Calculated properties

solid Sn(C7H5O2)2 (C7H5O2 has SMILES O=c1cccccc1[O-]), molecular crystal in the P-1 structure, primitive cell of 2 formula units by rev-vdW-DF2 (remark: this method missed its lab check on differences between like compounds; this functional's sublimation energies depend on the pseudopotentials) → static energy of sublimation ΔE_sub, phonons and molecular vibrations excluded 136.7 kJ/mol, molar enthalpy of sublimation at T = 298 K, taken as the electronic sublimation energy minus 2RT 131.7 kJ/mol, E(unrelaxed isolated molecule) − E(crystal per molecule) 139.7 kJ/mol, ΔE_relax (isolated molecule, crystal geometry → optimized geometry) -3.1 kJ/mol
solid Zr(C17H33N2Si2)(Me) (C17H33N2Si2 has SMILES CC(C)(C)[N-][Si](C)(C)c1cc[c-]([Si](C)(C)[N-]C(C)(C)C)c1), molecular crystal, space group P21/c, 4 formula units per primitive cell by r²SCAN-D4//rev-vdW-DF2 (remark: the same calculation in rev-vdW-DF2 missed its lab check on differences between like compounds) → static energy of sublimation ΔE_sub, phonons and molecular vibrations excluded 106.4 kJ/mol, molar enthalpy of sublimation at T = 298 K, taken as the electronic sublimation energy minus 2RT 101.4 kJ/mol, D4 vdW part of the vibrationless sublimation energy 78.6 kJ/mol
Zr(C12H22N2Si2)2(s), molecular crystal in the C2/c structure, primitive cell of 2 formula units by r²SCAN+rVV10//rev-vdW-DF2 (remark: the same calculation in rev-vdW-DF2 missed its lab check on differences between like compounds) → static energy of sublimation ΔE_sub, phonons and molecular vibrations excluded 171.3 kJ/mol, molar enthalpy of sublimation at T = 298 K, taken as the electronic sublimation energy minus 2RT 166.4 kJ/mol
solid lead 2,4-pentanedionate (Pb(C5H7O2)2), molecular crystal in the P21/c structure, primitive cell of 4 formula units by r²SCAN-D4//rev-vdW-DF2 (remark: the same calculation in rev-vdW-DF2 missed its lab check on differences between like compounds) → static energy of sublimation ΔE_sub, phonons and molecular vibrations excluded 122.0 kJ/mol, sublimation enthalpy ΔH_sub at 298 K 117.7 kJ/mol, D4 vdW part of the vibrationless sublimation energy 65.8 kJ/mol
solid Cu(C7H10)(tfac) (C7H10 has SMILES C=C(C)C#CCC), molecular crystal, space group P-1, 2 formula units per primitive cell by rev-vdW-DF2 (remark: this method missed its lab check on differences between like compounds; this functional's sublimation energies depend on the pseudopotentials) → static energy of sublimation ΔE_sub, phonons and molecular vibrations excluded 117.9 kJ/mol, sublimation enthalpy ΔH_sub at 298 K 113.3 kJ/mol, E(unrelaxed isolated molecule) − E(crystal per molecule) 120.2 kJ/mol, ΔE_relax (isolated molecule, crystal geometry → optimized geometry) -2.3 kJ/mol
the sublimation Al2(NEt2)2(tBu)2H2(s) → Al2(NEt2)2(tBu)2H2(g), molecular crystal, space group P21/c, 2 formula units per primitive cell, hypothetical packing copied from the Ga analogue by PBE0-D4//rev-vdW-DF2 (remark: the same calculation in rev-vdW-DF2 missed its lab check on differences between like compounds) → static energy of sublimation ΔE_sub, phonons and molecular vibrations excluded 97.9 kJ/mol, molar enthalpy of sublimation at T = 298 K, taken as the electronic sublimation energy minus 2RT 93.0 kJ/mol, D4 vdW part of the vibrationless sublimation energy 109.8 kJ/mol
sublimation In2(dmap)2(Me)4(s) → In2(dmap)2(Me)4(g), P21/c molecular crystal, primitive cell of 4 formula units, disorder represented by an ordered model by r²SCAN-D4//rev-vdW-DF2 (remark: the same calculation in rev-vdW-DF2 missed its lab check on differences between like compounds) → static energy of sublimation ΔE_sub, phonons and molecular vibrations excluded 114.1 kJ/mol, molar enthalpy of sublimation at T = 298 K, taken as the electronic sublimation energy minus 2RT 109.1 kJ/mol, D4 vdW part of the vibrationless sublimation energy 75.5 kJ/mol
solid Ga(C17H30N3)(Me)2 (C17H30N3 has SMILES C1CCC(N=C([N-]C2CCCCC2)N2CCCC2)CC1), molecular crystal, space group Pbcn, 4 formula units per primitive cell, hypothetical packing copied from the Al analogue by r²SCAN-D4//rev-vdW-DF2 (remark: the same calculation in rev-vdW-DF2 missed its lab check on differences between like compounds) → static energy of sublimation ΔE_sub, phonons and molecular vibrations excluded 126.3 kJ/mol, molar enthalpy of sublimation at T = 298 K, taken as the electronic sublimation energy minus 2RT 121.3 kJ/mol, D4 vdW part of the vibrationless sublimation energy 90.2 kJ/mol
solid Nb(dmamp)2(NtBu)Cl, molecular solid, P21/c, 4 f.u. per primitive cell, assumed isostructural with the tantalum analogue by r²SCAN+rVV10//rev-vdW-DF2 (remark: the same calculation in rev-vdW-DF2 missed its lab check on differences between like compounds) → static energy of sublimation ΔE_sub, phonons and molecular vibrations excluded 128.2 kJ/mol, molar enthalpy of sublimation at T = 298 K, taken as the electronic sublimation energy minus 2RT 123.2 kJ/mol
solid Hf(C8H14NO2)2(OtBu)2 (C8H14NO2 has SMILES CC1(C)COC(C(C)(C)[O-])=N1), molecular crystal in the P21/c structure, primitive cell of 4 formula units by rev-vdW-DF2 (remark: this method missed its lab check on differences between like compounds; this functional's sublimation energies depend on the pseudopotentials) → static energy of sublimation ΔE_sub, phonons and molecular vibrations excluded 136.7 kJ/mol, molar enthalpy of sublimation at T = 298 K, taken as the electronic sublimation energy minus 2RT 131.8 kJ/mol, E(unrelaxed isolated molecule) − E(crystal per molecule) 141.7 kJ/mol, ΔE_relax (isolated molecule, crystal geometry → optimized geometry) -5.0 kJ/mol
solid Zr(C11H23N2)(C5Me5)(Me)2 (C11H23N2 has SMILES CCN=C([N-]C(C)(C)C)C(C)(C)C), P21/c molecular crystal, primitive cell of 4 formula units, disorder represented by an ordered model by r²SCAN+rVV10//rev-vdW-DF2 (remark: the same calculation in rev-vdW-DF2 missed its lab check on differences between like compounds) → static energy of sublimation ΔE_sub, phonons and molecular vibrations excluded 140.1 kJ/mol, molar enthalpy of sublimation at T = 298 K, taken as the electronic sublimation energy minus 2RT 135.1 kJ/mol
solid Cu2(C8H18Si2)2(C2O4) (C8H18Si2 has SMILES C[Si](C)(C)C#C[Si](C)(C)C, C2O4 has SMILES O=C([O-])C(=O)[O-]), molecular crystal in the C2/c structure, primitive cell of 2 formula units by rev-vdW-DF2 (remark: this method missed its lab check on differences between like compounds; this functional's sublimation energies depend on the pseudopotentials) → static energy of sublimation ΔE_sub, phonons and molecular vibrations excluded 182.5 kJ/mol, molar enthalpy of sublimation at T = 298 K, taken as the electronic sublimation energy minus 2RT 177.5 kJ/mol, E(unrelaxed isolated molecule) − E(crystal per molecule) 191.5 kJ/mol, ΔE_relax (isolated molecule, crystal geometry → optimized geometry) -9.1 kJ/mol
solid In2(C4H10N2O2)(iPr)4 (C4H10N2O2 has SMILES CN([O-])CCN(C)[O-]), molecular solid, P-1, 2 f.u. per primitive cell, assumed isostructural with the gallium analogue by PBE0-D4//rev-vdW-DF2 (remark: the same calculation in rev-vdW-DF2 missed its lab check on differences between like compounds; the real compound may be bridged, and far less volatile) → static energy of sublimation ΔE_sub, phonons and molecular vibrations excluded 119.5 kJ/mol, molar enthalpy of sublimation at T = 298 K, taken as the electronic sublimation energy minus 2RT 114.6 kJ/mol, D4 vdW part of the vibrationless sublimation energy 126.3 kJ/mol
the sublimation 1/2 Cu2(C10H22N3)2(s) → CuC10H22N3(g) (C10H22N3 has SMILES CC(C)N=C([N-]C(C)C)NC(C)C), molecular crystal, space group C2/c, 2 formula units per primitive cell by rev-vdW-DF2 (remark: this method missed its lab check on differences between like compounds; this functional's sublimation energies depend on the pseudopotentials) → static energy of sublimation ΔE_sub, phonons and molecular vibrations excluded 295.1 kJ/mol, molar enthalpy of sublimation at T = 298 K, taken as the electronic sublimation energy minus 2RT 290.1 kJ/mol
solid indium 2,4-pentanedionate (In(C5H7O2)3), molecular solid, P21/c, 4 f.u. per primitive cell, assumed isostructural with the chromium analogue by PBE0-D4//rev-vdW-DF2 (remark: the same calculation in rev-vdW-DF2 missed its lab check on differences between like compounds) → static energy of sublimation ΔE_sub, phonons and molecular vibrations excluded 128.2 kJ/mol, sublimation enthalpy ΔH_sub at 298 K 123.9 kJ/mol, D4 vdW part of the vibrationless sublimation energy 136.6 kJ/mol
sublimation Al2(C4H7O3)2(Me)4(s) → Al2(C4H7O3)2(Me)4(g) (C4H7O3 has SMILES COC(=O)C(C)[O-]), molecular solid, P21/c, 2 f.u. per primitive cell, assumed isostructural with the gallium analogue by PBE0-D4//rev-vdW-DF2 (remark: the same calculation in rev-vdW-DF2 missed its lab check on differences between like compounds) → static energy of sublimation ΔE_sub, phonons and molecular vibrations excluded 130.1 kJ/mol, sublimation enthalpy ΔH_sub at 298 K 123.2 kJ/mol, D4 vdW part of the vibrationless sublimation energy 124.1 kJ/mol
solid Ni(C10H20N3S2)2 (C10H20N3S2 has SMILES CCN(CC)C(=S)N=C([S-])N(CC)CC), molecular crystal in the P-1 structure, primitive cell of 2 formula units by rev-vdW-DF2 (remark: this method missed its lab check on differences between like compounds; this functional's sublimation energies depend on the pseudopotentials) → static energy of sublimation ΔE_sub, phonons and molecular vibrations excluded 221.2 kJ/mol, sublimation enthalpy ΔH_sub at 298 K 218.0 kJ/mol, E(unrelaxed isolated molecule) − E(crystal per molecule) 229.4 kJ/mol, ΔE_relax (isolated molecule, crystal geometry → optimized geometry) -8.2 kJ/mol
solid Sn(Me)Cl3, molecular crystal, space group Pna21 by rev-vdW-DF2 (remark: this method missed its lab check on differences between like compounds; this functional's sublimation energies depend on the pseudopotentials) → static energy of sublimation ΔE_sub, phonons and molecular vibrations excluded 73.2 kJ/mol, sublimation enthalpy ΔH_sub at 298 K 67.8 kJ/mol, E(unrelaxed isolated molecule) − E(crystal per molecule) 84.3 kJ/mol, ΔE_relax (isolated molecule, crystal geometry → optimized geometry) -11.0 kJ/mol
solid Pd(C10H5F7NO)2 (C10H5F7NO has SMILES [O-]C(=Cc1ccccn1)C(F)(F)C(F)(F)C(F)(F)F), molecular crystal in the P21/c structure, primitive cell of 2 formula units by rev-vdW-DF2 (remark: this method missed its lab check on differences between like compounds; this functional's sublimation energies depend on the pseudopotentials) → static energy of sublimation ΔE_sub, phonons and molecular vibrations excluded 161.7 kJ/mol, molar enthalpy of sublimation at T = 298 K, taken as the electronic sublimation energy minus 2RT 156.8 kJ/mol, E(unrelaxed isolated molecule) − E(crystal per molecule) 175.0 kJ/mol, ΔE_relax (isolated molecule, crystal geometry → optimized geometry) -13.3 kJ/mol
solid Ti(C12H23P)2Cl4 (C12H23P has SMILES C1CCC(PC2CCCCC2)CC1), molecular crystal, space group P21/c, 2 formula units per primitive cell by rev-vdW-DF2 (remark: this method missed its lab check on differences between like compounds; this functional's sublimation energies depend on the pseudopotentials) → static energy of sublimation ΔE_sub, phonons and molecular vibrations excluded 212.6 kJ/mol, molar enthalpy of sublimation at T = 298 K, taken as the electronic sublimation energy minus 2RT 207.6 kJ/mol, E(unrelaxed isolated molecule) − E(crystal per molecule) 219.9 kJ/mol, ΔE_relax (isolated molecule, crystal geometry → optimized geometry) -7.3 kJ/mol
solid Zr(C8H13O3)4 (C8H13O3 has SMILES CC([O-])=CC(=O)OC(C)(C)C), molecular crystal in the I41/a structure, primitive cell of 2 formula units by r²SCAN-D4//rev-vdW-DF2 (remark: the same calculation in rev-vdW-DF2 missed its lab check on differences between like compounds) → static energy of sublimation ΔE_sub, phonons and molecular vibrations excluded 176.1 kJ/mol, sublimation enthalpy ΔH_sub at 298 K 171.9 kJ/mol, D4 vdW part of the vibrationless sublimation energy 117.7 kJ/mol
solid Nb(C2H6Se)Cl5 (C2H6Se has SMILES C[Se]C), molecular crystal, space group Cmc21, 2 formula units per primitive cell by PBE0-D4//rev-vdW-DF2 (remark: the same calculation in rev-vdW-DF2 missed its lab check on differences between like compounds) → static energy of sublimation ΔE_sub, phonons and molecular vibrations excluded 91.2 kJ/mol, sublimation enthalpy ΔH_sub at 298 K 86.5 kJ/mol, D4 vdW part of the vibrationless sublimation energy 92.7 kJ/mol
solid Ir(C13H19)(cod) (C13H19 has SMILES C=C(C)[CH-]C1=CCC2CC1C2(C)C), molecular solid, SG P21, 4 f.u./primitive cell by r²SCAN-D4//rev-vdW-DF2 (remark: the same calculation in rev-vdW-DF2 missed its lab check on differences between like compounds) → static energy of sublimation ΔE_sub, phonons and molecular vibrations excluded 111.2 kJ/mol, molar enthalpy of sublimation at T = 298 K, taken as the electronic sublimation energy minus 2RT 106.2 kJ/mol, D4 vdW part of the vibrationless sublimation energy 82.5 kJ/mol
solid Mo(C5Me5)(NtBu)Cl2, molecular solid, SG P212121, 4 f.u./primitive cell by r²SCAN+rVV10//rev-vdW-DF2 (remark: the same calculation in rev-vdW-DF2 missed its lab check on differences between like compounds) → static energy of sublimation ΔE_sub, phonons and molecular vibrations excluded 117.8 kJ/mol, molar enthalpy of sublimation at T = 298 K, taken as the electronic sublimation energy minus 2RT 112.9 kJ/mol
solid Ta(C9H20N3)(NMe2)4 (C9H20N3 has SMILES CCN=C([N-]C(C)(C)C)N(C)C), molecular crystal in the P21/c structure, primitive cell of 4 formula units by rev-vdW-DF2 (remark: this method missed its lab check on differences between like compounds; this functional's sublimation energies depend on the pseudopotentials) → static energy of sublimation ΔE_sub, phonons and molecular vibrations excluded 126.0 kJ/mol, sublimation enthalpy ΔH_sub at 298 K 123.3 kJ/mol, E(unrelaxed isolated molecule) − E(crystal per molecule) 129.6 kJ/mol, ΔE_relax (isolated molecule, crystal geometry → optimized geometry) -3.6 kJ/mol
solid Ga(C9H22N3Si)(Me)2 (C9H22N3Si has SMILES [CH2-][Si](C)(C)C1N(C)CN(C)CN1C), molecular crystal in the P21/c structure, primitive cell of 4 formula units by r²SCAN+rVV10//rev-vdW-DF2 (remark: the same calculation in rev-vdW-DF2 missed its lab check on differences between like compounds) → static energy of sublimation ΔE_sub, phonons and molecular vibrations excluded 116.6 kJ/mol, molar enthalpy of sublimation at T = 298 K, taken as the electronic sublimation energy minus 2RT 111.6 kJ/mol
solid Zr(C5H5)2(Me)Cl, P21/c molecular crystal, primitive cell of 4 formula units, disorder represented by an ordered model by rev-vdW-DF2 (remark: this method missed its lab check on differences between like compounds; this functional's sublimation energies depend on the pseudopotentials) → static energy of sublimation ΔE_sub, phonons and molecular vibrations excluded 104.4 kJ/mol, molar enthalpy of sublimation at T = 298 K, taken as the electronic sublimation energy minus 2RT 99.5 kJ/mol, E(unrelaxed isolated molecule) − E(crystal per molecule) 109.8 kJ/mol, ΔE_relax (isolated molecule, crystal geometry → optimized geometry) -5.4 kJ/mol
formation of gas-phase WSF4 from crystalline WSF4, chain structure, space group Pca21, 8 formula units per primitive cell by r²SCAN-D4//rev-vdW-DF2 (remark: the same calculation in rev-vdW-DF2 missed its lab check on differences between like compounds) → static energy of sublimation ΔE_sub, phonons and molecular vibrations excluded 74.6 kJ/mol, sublimation enthalpy ΔH_sub at 298 K 70.0 kJ/mol, D4 vdW part of the vibrationless sublimation energy 25.6 kJ/mol
sublimation Ga2(C2H7N2)2H4(s) → Ga2(C2H7N2)2H4(g) (C2H7N2 has SMILES CN(C)[NH-]), molecular crystal, space group Cc, 2 formula units per primitive cell by rev-vdW-DF2 (remark: this method missed its lab check on differences between like compounds; this functional's sublimation energies depend on the pseudopotentials) → static energy of sublimation ΔE_sub, phonons and molecular vibrations excluded 97.1 kJ/mol, sublimation enthalpy ΔH_sub at 298 K 91.6 kJ/mol, E(unrelaxed isolated molecule) − E(crystal per molecule) 100.2 kJ/mol, ΔE_relax (isolated molecule, crystal geometry → optimized geometry) -3.0 kJ/mol
solid Ta(C5H15N2Si)2(C7H7)(NtBu) (C5H15N2Si has SMILES CN(C)[N-][Si](C)(C)C, C7H7 has SMILES [CH2-]c1ccccc1), molecular crystal, space group P21/c, 4 formula units per primitive cell by PBE0-D4//rev-vdW-DF2 (remark: the same calculation in rev-vdW-DF2 missed its lab check on differences between like compounds) → static energy of sublimation ΔE_sub, phonons and molecular vibrations excluded 126.2 kJ/mol, molar enthalpy of sublimation at T = 298 K, taken as the electronic sublimation energy minus 2RT 121.2 kJ/mol, D4 vdW part of the vibrationless sublimation energy 142.1 kJ/mol
solid Al(C17H32N3)(Me)2 (C17H32N3 has SMILES CCN(CC)C(=NC1CCCCC1)[N-]C1CCCCC1), molecular crystal, space group C2/c, 2 formula units per primitive cell by PBE0-D4//rev-vdW-DF2 (remark: the same calculation in rev-vdW-DF2 missed its lab check on differences between like compounds) → static energy of sublimation ΔE_sub, phonons and molecular vibrations excluded 117.6 kJ/mol, sublimation enthalpy ΔH_sub at 298 K 114.2 kJ/mol, D4 vdW part of the vibrationless sublimation energy 129.0 kJ/mol
solid Zr(C9H19O4Si2)2(OSiMe3)2 (C9H19O4Si2 has SMILES C[Si](C)(C)OC(=O)C=C([O-])O[Si](C)(C)C), molecular crystal in the C2/c structure, primitive cell of 2 formula units by r²SCAN-D4//rev-vdW-DF2 (remark: the same calculation in rev-vdW-DF2 missed its lab check on differences between like compounds; the volume may be wrong, to judge by measurements) → static energy of sublimation ΔE_sub, phonons and molecular vibrations excluded 145.6 kJ/mol, sublimation enthalpy ΔH_sub at 298 K 140.9 kJ/mol, D4 vdW part of the vibrationless sublimation energy 118.8 kJ/mol